With r2SCAN on HSE06 geometries, we obtain for Li on Ga's site in beta-Ga2O3 [C2/m] (charge 0, spin 1, on the Ga site with 4 O at a mean 1.84 Å, about C1 symmetry, nucleus: Li with 4 O at 1.81 to 1.97 Å, part of the defect, 1.97 Å from the atom with the most spin) an a_iso(⁷Li) of -3.20 MHz, an anisotropic ⁷Li hyperfine constant b (A∥ = a + 2b) of -1.32 MHz, a quadrupole coupling constant χ(⁷Li) of 0.17 MHz and a ∫(ρ↑ − ρ↓) dV over the atom's Voronoi cell of -0.007 electrons.
Calculations on a complex of a magnesium dopant on an aluminum site and a lithium dopant on an aluminum site in w-aluminum nitride (charge -1, spin 1, about Cs symmetry, nucleus: Li with 4 N at 1.92 to 2.23 Å, part of the defect, 2.15 Å from the atom with the most spin) with DD-PBE0 on HSE06 geometries yield an a_iso(⁷Li) of -3.99 MHz, an anisotropic ⁷Li hyperfine constant b (A∥ = a + 2b) of -1.74 MHz, a quadrupole coupling constant χ(⁷Li) of 0.39 MHz and a ∫(ρ↑ − ρ↓) dV over the atom's Voronoi cell of 0.071 electrons.
With DD-PBE0 on HSE06 geometries, we obtain for a complex of lithium at an interstitial site and an indium dopant on a hafnium site in monoclinic hafnia (charge -1, spin 1/2, about C1 symmetry, nucleus: Li with 4 O at 1.88 to 1.96 Å, 1 In at 2.42 Å and 1 Hf at 2.53 Å, part of the defect, 2.53 Å from the atom with the most spin) (remark: this charge is never the stable one) an a_iso(⁷Li) of -0.87 MHz, an anisotropic ⁷Li hyperfine constant b (A∥ = a + 2b) of 0.78 MHz, a quadrupole coupling constant χ(⁷Li) of -0.50 MHz and a ∫(ρ↑ − ρ↓) dV over the atom's Voronoi cell of 0.013 electrons.
Calculations on Li on Mg's site next to N on O's site in MgO [Fm-3m] (charge +3, spin 1/2, about Cs symmetry, nucleus: Li with 3 O at 1.84 to 1.85 Å, 1 N at 1.86 Å and 3 Mg at 2.45 Å, part of the defect, 1.86 Å from the atom with the most spin) with r2SCAN on HSE06 geometries yield an a_iso(⁷Li) of 30.1 MHz, an anisotropic ⁷Li hyperfine constant b (A∥ = a + 2b) of 4.93 MHz, a quadrupole coupling constant χ(⁷Li) of -0.36 MHz and a ∫(ρ↑ − ρ↓) dV over the atom's Voronoi cell of 0.030 electrons.
Calculations on a complex of an oxygen dopant on a nitrogen site and a lithium dopant on a gallium site in alpha-gallium nitride (charge +1, spin 1, about C1 symmetry, nucleus: Li with 1 O at 1.91 Å and 3 N at 1.94 to 2.31 Å, part of the defect, 2.23 Å from the atom with the most spin) with r2SCAN on HSE06 geometries yield an a_iso(⁷Li) of -6.86 MHz, an anisotropic ⁷Li hyperfine constant b (A∥ = a + 2b) of -1.17 MHz, a quadrupole coupling constant χ(⁷Li) of 0.27 MHz and a ∫(ρ↑ − ρ↓) dV over the atom's Voronoi cell of 0.051 electrons.